Simulation summary

* RuCuPt3Al2 (space group I4mm): HSE06 theoretical band gap Eg 0.00 eV
* trigonal Pb2SnSTe2(11-20) (space group P3m1, #156), 8.8 Å film: HSE06 theoretical band gap Eg 1.46 eV